DFT results

crystal  space group  functional  average Bader volume of Ca [Å^3]  average Bader volume of Pd [Å^3]  average Bader volume of B [Å^3]
CaPd12B4  Im-3  r2SCAN  11.2  17.0  6.5